DFT results

* tetragonal sodium chloride NaCl2 [I4/mmm]: r2SCAN cell volume per atom 27.3 Å³/atom